Simulation summary

rev-vdW-DF2 run on SiClOC(CH3)(CHC(CH3)(O)) adsorption on Ni/Si-terminated NiSi(111) (remark: this method missed its lab check) finished: formation energy with respect to gaseous CH4, H2O, SiH4, HCl and H2 = 1.71 eV
RPBE on r2SCAN geometries run on platinum (Pt) [Fm-3m, No. 225], (111) intrinsic stacking fault, 3% out-of-plane tensile strain, with work against the resulting constant stress counted in the energy (remark: not checked against measurements) finished: planar fault energy = 197 mJ/m²